Simulation summary

monoclinic hafnia (space group No. 14), Re-on-Hf substitution (Re_Hf), net spin 3 μB at charge 0 and 2 μB at charge -1 by HISS (remark: the host also self-traps holes; such values missed their lab check) → vertical emission energy for radiative hole capture at charge state -1 4.33 eV, optical ionization energy (vertical) for hole detrapping from charge 0 6.16 eV
GaAs(110), with one OH on each top Ga and one H on each top As, etch step *Ga + *AsH2 + HF(g) → *Ga-F + AsH3(g) (HF turning AsH2 into AsH3; once the site has reacted with 1 HF), 1.35 nm² cell by r2SCAN+rVV10 (remark: a surface atom is also pulled from its site; the surface is metastable, as it has a lower form) → length of the newly formed Ga-F bond in the product 1.81 Å